monoclinic C13H19NO6 in P2_1, No. 4 was studied in r²SCAN+rVV10, where its volume equals 8.8 Å³/atom. cubic Ba2MgPuO6 in Fm-3m, No. 225 was studied in r2SCAN, where its mean electron effective mass equals 27.00 m_e. Within r2SCAN, monoclinic Y3PdAl3 in C2/m, No. 12 is found to have a field gradient Vzz (Pd) of -6.01 ×10²¹ V/m², a field gradient's asymmetry (Pd) of 0.62, a quadrupole coupling size (Pd) of 95.8 MHz and a highest NQR line (Pd) of 27.0 MHz. tetragonal Li2PuAsN in I4/mcm, No. 140 was studied in r2SCAN, where its largest spin moment within a sphere equals 3.77 μB. Within r2SCAN, hexagonal DyZn5 in P6/mmm, No. 191 is found to have a formation energy of -0.35 eV/atom. monoclinic Sr3Cr2ZrO9 in C2, No. 5 was studied in r²SCAN+U, where its elastic constant (C11) equals 324 GPa, its elastic constant (C12) equals 103 GPa, its elastic constant (C13) equals 109 GPa, its elastic constant (C22) equals 310 GPa, its elastic constant (C23) equals 105 GPa and its elastic constant (C33) equals 305 GPa. monoclinic C4H6N8S2 in P2_1/c, No. 14 was studied in r²SCAN+rVV10, where its mean Bader basin volume (C) equals 8.3 Å³, its mean Bader basin volume (H) equals 6.0 Å³, its mean Bader basin volume (N) equals 12.4 Å³ and its mean Bader basin volume (S) equals 24.3 Å³. hexagonal Sc3Ir2In4 in P-6, No. 174 was studied in r2SCAN, where its elastic constant (C11) equals 178 GPa, its elastic constant (C12) equals 78.1 GPa, its elastic constant (C13) equals 74.3 GPa, its elastic constant (C33) equals 108 GPa and its elastic constant (C44) equals 65.1 GPa. YbNi in Pnma was studied in r2SCAN, where its volume equals 19.7 Å³/atom. Within r2SCAN, triclinic Pb6B10O21 in P-1, No. 2 is found to have a mean Bader basin volume (Pb) of 23.2 Å³, a mean Bader basin volume (B) of 1.4 Å³ and a mean Bader basin volume (O) of 14.6 Å³. Within r²SCAN+rVV10, VO2F in Pnma is found to have a distance to the next valence band of 0.00 eV. Within r2SCAN, triclinic Hf2ON2 in P1, No. 1 is found to have an energy above hull of 2 meV/atom, a cohesive energy of 7.49 eV/atom, a density of 10.49 g/cm³ and a formation energy with spin-orbit coupling of -2.462 eV/atom. Within r²SCAN shifted to the HSE06 gap, orthorhombic NaGdTi2O6 in Pmn2_1, No. 31 is found to have a refractive index at 589 nm (along a) of 2.32, a refractive index at 589 nm (along b) of 2.35 and a refractive index at 589 nm (along c) of 2.29. Ba2CuO2Se in P4/mmm was studied in r2SCAN, where its mean Bader basin volume (Ba) equals 23.9 Å³, its mean Bader basin volume (Cu) equals 12.0 Å³, its mean Bader basin volume (O) equals 12.7 Å³ and its mean Bader basin volume (Se) equals 35.5 Å³. Within r2SCAN, Pd4AuSn in C2/m is found to have a bulk modulus of 166 GPa. Within r²SCAN+U, orthorhombic TmCuB5O10 in Ibam, No. 72 is found to have a mean Bader basin volume (Tm) of 11.8 Å³, a mean Bader basin volume (Cu) of 9.3 Å³, a mean Bader basin volume (B) of 1.4 Å³ and a mean Bader basin volume (O) of 13.6 Å³. Within HSE06, tetragonal NaMg4(AsO4)3 in I-42d, No. 122 is found to have a theoretical least direct gap of 5.72 eV and a theoretical band gap with spin-orbit coupling of 5.61 eV. Within r2SCAN, tetragonal Nb4SiBi2 in I4/mcm, No. 140 is found to have a permittivity at 633 nm (ε1) of 8.2 and a permittivity at 633 nm (ε2) of 23. PbCo(SeO4)2 in C2/m was studied in r²SCAN+U, where its electron density of states mass equals 0.65 m_e, its effective density of conduction states at 300 K equals 1.3e+19 per cm³, its distance to the next conduction band of its spin equals 0.20 eV, its hole mass equals 10 m_e, its hole density of states mass equals 13 m_e and its effective density of valence states at 300 K equals 1.2e+21 per cm³. monoclinic NaTlFeBr5 in C2/c, No. 15 was studied in HSE06, where its sizes of the largest moments within atomic spheres (Fe) equals 3.93 μB and its sizes of the largest moments within atomic spheres (Br) equals 0.14 μB. Within r2SCAN, Li4Mn3HfS8 in R-3m is found to have a formation energy of -1.35 eV/atom. Within r2SCAN, orthorhombic YPd2In3 in Immm, No. 71 is found to have an electrons per atom (filled shells, Y 4d) of 1.9, a band centre from the Fermi level (filled shells, Y 4d) of -2.33 eV, an electrons per atom (filled shells, Pd 4d) of 9.3, a band centre from the Fermi level (filled shells, Pd 4d) of -3.21 eV, an electrons per atom (filled shells, In 5s) of 1.1 and a band centre from the Fermi level (filled shells, In 5s) of -5.65 eV. Within r2SCAN, hexagonal UCuGa in P6_3/mmc, No. 194 is found to have a reflectance (450 nm) of 55 %, a reflectance (550 nm) of 55 %, a reflectance (633 nm) of 54 % and a reflectance (650 nm) of 55 %. Within r²SCAN+U shifted to the HSE06 gap, rhombohedral Ba3Mn2RuO9 in R3m, No. 160 is found to have a theoretical onset above band gap of 0.39 eV, an onset of direct absorption at 10 per μm of 2.75 eV, a direct absorption at 589 nm of 0.14 per μm and an efficiency of an ideal solar cell 0.5 μm thick by direct absorption of 17.3 %.